r2SCAN gives Tm2O3 (Ia-3) an average partial charge on thulium by Bader partitioning of 2.17 e and an average partial charge on oxygen by Bader partitioning of -1.45 e.

r2SCAN+rVV10 gives C4H7InO5 (Cmcm) an average partial charge on indium by Bader partitioning of 2.10 e, an average partial charge on hydrogen by Bader partitioning of 0.14 e, an average partial charge on carbon by Bader partitioning of 0.83 e and an average partial charge on oxygen by Bader partitioning of -1.27 e.